Calculated properties

Crystal, Space group, experiment, Theory, Electron effective mass [mₑ]
ordered Hf0.5Ti0.5O2, "I41/a, No. 88", -, r2SCAN, 3.00
C10H15NO2S, "P21, No. 4", -, r²SCAN+rVV10, 27.00
Li3Sm2YTe6, "C2/m, No. 12", -, r²SCAN+rVV10, 0.39
Sr3(Se2O5)(SeO3)Cl2, "Pnma, No. 62", -, r2SCAN, 5.50
cotunnite-type stannous chloride, -, -, r²SCAN+rVV10, 0.86
IrSb3S6, "P21/m, No. 11", -, r²SCAN+rVV10, 0.69
Ca2FeCrO5, "Pnma, No. 62", -, r²SCAN+U, 12.00
CdAs2 (cadmium diarsenide), "I4122, No. 98", electron mass = 0.2 m_e, r²SCAN+rVV10, 0.22